{"compound": "Pd₂GeSi", "space_group": "Pmc2₁, orthorhombic", "method": "LDA", "calculated band gap [eV]": 0.0}
{"compound": "ScGeSbTe₄", "space_group": "R3m, rhombohedral", "system": "ultrathin sheet, 2-layer-thick film", "method": "rSCAN", "calculated band gap [eV]": 0.2}
{"compound": "InAl2PAs2", "space_group": "Cm", "system": "(010) surface, 4.1 Å film", "method": "HSE06@PBE", "calculated band gap [eV]": 2.6}
{"compound": "Ga₂Ca", "system": "slab cut parallel to the (10-10) plane, ≈8-Å-thick layer", "method": "GGA-PBEsol", "calculated band gap [eV]": 0.0}
{"compound": "GaB₂N₂As", "space_group": "Cm, monoclinic", "system": "(010)-oriented surface, 9.1 Å slab", "method": "PBE0@PBE", "remark": "doubtful: the cells may differ in a second way, such as a distortion that only some of them made, so their differences needn't come from the stated change", "calculated band gap [eV]": 2.8}
{"compound": "Tl₂ClI", "space_group": "Amm2, orthorhombic", "system": "ultrathin sheet, layer number N = 1", "method": "HSE06@PBE", "calculated band gap [eV]": 2.7}
{"compound": "dipotassium pentafluoroaluminate (K₂AlF₅)", "space_group": "P4/mmm, tetragonal", "method": "HSE06@PBE", "calculated band gap [eV]": 8.7}
{"compound": "Bi₂Sb₂STe₅", "space_group": "Pm, monoclinic", "method": "r²SCAN+D3(BJ)", "calculated band gap [eV]": 0.4}